DFT results

gas-phase dissociation In(SiMe3)Cl2⁻ → In(SiMe3)Cl⁻ + Cl | ωB97M-V//ωB97X-D3(BJ) (remark: not checked against measurements) | 0 K dissociation energy: 3.59 eV
single tungsten adatom on Ta(110) whose surface layer is a quarter In | transition-state theory on RPBE with r²SCAN+rVV10's prefactor (remark: not checked against measurements; probably depends on the cell's size; the added element's arrangement is assumed) | hopping rate per path in the easiest direction at 25 °C: 1.9e-14 s⁻¹ | hopping rate per path in the easiest direction at 100 °C: 3.4e-09 s⁻¹ | hopping rate per path in the easiest direction at 250 °C: 0.0033 s⁻¹ | hopping rate per path in the easiest direction at 400 °C: 6.9 s⁻¹
ZnF$_2$ on Ir(111) | rev-vdW-DF2 | shortest interfacial Zn–Ir bond, adsorbate Zn to surface Ir: 2.62 Å | shortest interfacial F–Ir bond, adsorbate F to surface Ir: 2.06 Å | longest zinc-fluorine bond length in the adsorbate: 2.12 Å
amorphous indium gallium zinc oxide with an atomic ratio of In:Ga:Zn = 2:3:1, Ga atom (bonded to 4 O; 3.61 Å from the defect) at an O vacancy (charge 0; the missing O was bonded to 1 In, 1 Ga and 1 Zn; nearest metals Ga at 1.4 Å, Zn at 2.0 Å, In at 2.0 Å, In at 3.3 Å and Zn at 3.4 Å) | r2SCAN (remark: such values missed their lab check; a learned potential made the glass; the sign means little, as η is near 1) | ⁷¹Ga quadrupole coupling constant (C_Q): 16.6 MHz | asymmetry parameter η of the electric field gradient tensor: 0.94
amorphous indium gallium zinc oxide with an atomic ratio of In:Ga:Zn = 2:1:1, O atom (bonded to 2 In and 1 Ga; to 3 In and 1 Ga without the defect; 3.72 Å from the defect) at an O vacancy (charge +2; the missing O was bonded to 3 In and 1 Zn; nearest metals Zn at 2.1 Å, In at 2.2 Å, In at 2.8 Å, In at 2.9 Å and Ga at 3.1 Å) | HSE06 on r²SCAN geometries (remark: such values missed their lab check; a learned potential made the glass; includes a lasting rearrangement of the glass) | ¹⁷O quadrupole coupling constant (C_Q): 4.24 MHz
formation of CH$_3$C(O)CHC(CH$_2$)O* and H* from acac* on the Ru(0001) slab, acac: acetylacetonate | optB88-vdW//rev-vdW-DF2 (remark: the same calculation in rev-vdW-DF2 missed its lab check) | intrinsic activation energy of the surface step, from the adsorbed reactant: 0.34 eV
OH-terminated amorphous Al$_2$O$_3$ (7.2 OH nm⁻²), reaction CH3S* + H* → MeSH at a full inhibitor layer of methanethiol (bound by MeSH + OH* → CH3S* + H2O; 4.5 per nm²), A = 1.11 nm² per cell | HSE06-D3(BJ)//r²SCAN+rVV10 (remark: r2SCAN+rVV10 missed its lab check on layers' densities and losses; an unconfirmed saddle; one patch of a glass that a learned potential made; the slab has a lower form) | energy barrier: 0.97 eV
gaseous CF3CO2 | ωB97M-V//ωB97X-D3(BJ) (remark: not checked against measurements) | electron affinity (adiabatic): 4.45 eV
bare (10-10)-oriented GaN substrate, etch step Br2(g) → Br (on 1 Ga) + Br (on 1 N) (Br2 breaking its Br-Br bond), simulation cell of 0.99 nm² | r²SCAN+rVV10 (remark: not checked against measurements; a lower path may exist) | activation energy from the adsorbed state: 0.09 eV | E$_{TS}$ (relative to separated reactants): -1.26 eV | ΔE‡_rev: 0.88 eV
monoclinic (P21/c) HfO$_2$ where Al and Ce occupy 6.25% and 3.12% of the cation sites and compensating vacancies occupy 1.56% of the O sites, unstressed, disorder represented by a single Hf$_{29}$Al$_2$CeO$_{63}$ quasirandom cell | r²SCAN+rVV10 | mean Born dynamical charge of Al: 3.37 e | mean Born dynamical charge of Hf: 5.11 e | mean Born dynamical charge of Ce: 5.42 e | mean Born dynamical charge of O: -2.55 e
gaseous RhH(SiH3)Cp(CO) | ωB97X-D3(BJ) | molecular dipole moment: 3.00 D
amorphous indium gallium zinc oxide with an atomic ratio of In:Ga:Zn = 1:1:4, In atom (bonded to 5 O; 3.80 Å from the defect) at interstitial H (charge +1; as a hydroxyl; nearest metals Zn at 2.3 Å, Zn at 2.5 Å, Zn at 2.5 Å, In at 2.6 Å and Ga at 2.7 Å) | r2SCAN (remark: such values missed their lab check, which had only other elements; a learned potential made the glass) | C_Q(¹¹⁵In): -269 MHz | asymmetry parameter η of the electric field gradient tensor: 0.63
polar orthorhombic HfO$_2$ (space group 29) with cation-site Sc at 6.25% and compensating O vacancies on 1.56% of the O sublattice, unstressed, disorder represented by a single Hf$_{30}$Sc$_2$O$_{63}$ quasirandom cell | r²SCAN+rVV10 | density: 10.105 g/cm^3 | effective phonon frequency of the polar modes: 311 cm-1
gas-phase negative ion formation via e⁻ + CHF$_2$Br → CHFBr⁻ + F | ωB97M-V//ωB97X-D3(BJ) (remark: not checked against measurements) | thermodynamic threshold (T = 0 K): 3.67 eV
InGaZnO$_4$ (amorphous, low density, 5.53 g/cm³), Zn atom (bonded to 4 O; 3.52 Å from the defect) at an O vacancy (charge 0; the missing O was bonded to 1 In, 2 Ga and 1 Zn; nearest metals Ga at 1.7 Å, Zn at 1.8 Å, In at 2.4 Å, Ga at 2.5 Å and Ga at 3.4 Å) | HSE06 on r²SCAN geometries (remark: such values missed their lab check; a learned potential made the glass) | QCC C_Q for Zn-67: -25.8 MHz
Y_Mo defect in a free-standing 2H-MoS$_2$ monolayer | r²SCAN+rVV10 (remark: a further charge may be stable) | favoured charge state q for E$_F$ in the middle of the gap: -1 e
α-quartz SiO$_2$, defect pair of a phosphorus-for-silicon substitution and a fluorine interstitial, charge +1, spin 1/2, about C1 symmetry, nucleus: Si with 4 O at 1.62 to 1.88 Å and 1 F at 1.64 Å, 1.88 Å from the atom with the most spin | HSE06 (remark: HSE06, which gave the structure, may spread the hole too far) | spin-up minus spin-down electron count in the atom's Voronoi cell: -0.011 electrons | s-orbital spin population in the atom's PAW sphere: -0.002 electrons | p contribution to the site's PAW-sphere spin magnetisation: -0.005 electrons | d contribution to the site's PAW-sphere spin magnetisation: -0.004 electrons
ZrO$_2$:Sn (polar orthorhombic, Pca2_1) with Sn on 3.12% of cation sites and 3.12% of O sites vacant, the vacancies uncompensated, σ = 0, one Zr$_{31}$SnO$_{62}$ SQS supercell, coherent polarization reversal with polar/spacer layer exchange | r²SCAN+rVV10 | average anion displacement during polarization switching, measured against the cations: 0.556 Å | average effective charge carried by an anion during switching: -2.03 e
third intermediate in the aqueous cleavage of the Si-N bond of SiF3-NHSiH3 (a cluster model of silicon nitride) by water (helped by H2PO4⁻), 3 further explicit waters, etchant at 1 mol/L, associative path; at this point: adduct | B3LYP-D4/C-PCM | distance between the central Si and the leaving N: 1.962 Å
[Ga(CHN$_4$)(H$_2$O)$_5$]²⁺ in aqueous solution, octahedral, singlet, ligand bound by 1 ring N; ligand, in any protonation state: tetrazolate | ωB97M-V/SMD//B3LYP-D4 with no outer waters | E$_{HOMO}$: -10.876 eV | lowest unoccupied molecular orbital (LUMO) energy (state may be diffuse): 0.224 eV | solvation free energy (continuum model): -1084.8 kJ/mol | dipole moment relative to the centre of mass: 23.84 D
Si nitride Si-N bond cleavage by HF$_2$⁻ (Si(OH)$_3$-NHSiH$_3$ cluster, aqueous phase), 3 additional explicit H₂O, etchant at 1 mol L⁻¹, alternative pathway (associative) rather than the lowest found | ωB97M-V/SMD//B3LYP-D4 (remark: this method missed its lab check; ωB97M-V's Si-N barriers are far below those from measured etch rates) | effective activation Gibbs energy at 25 °C (maximum rise above the lowest preceding minimum, reactants included): 63.7 kJ/mol
gas-phase reaction InH2(CF3) → InH2 + CF3 | ωB97M(2)//PBE0-D3(BJ) (remark: not checked against measurements) | reaction enthalpy for bond cleavage at 298 K: 269.2 kJ/mol
Li2RhGa (F-43m), (001) top surface, current in that plane and perpendicular to [110], single crystal with fully diffuse surfaces | r²SCAN + a Boltzmann size-effect model (remark: not checked against measurements; its bulk resistivity comes from a calculation that missed its lab check) | electrical resistivity as a 5 nm thin film at 295 K: 18.9 μΩ·cm | electrical resistivity as a 10 nm thin film at 295 K: 13.8 μΩ·cm | electrical resistivity as a 20 nm thin film at 295 K: 10.9 μΩ·cm
amorphous SiO2 between TaN(001) electrodes with 4.0 more O per nm², O atom (bonded to 2 Si at 1.59 to 1.61 Å with an angle of 144°; 4.7 Å into the amorphous SiO2 from the electrode's outer plane) in a stack | LAK ΔSCF on r²SCAN geometries (remark: atoms' shifts narrowly missed their lab check; one small model of the interface; the oxide's binding energies are probably too high) | E$_B$(O 1s) relative to E$_F$, calibrated to one measured peak: 532.50 eV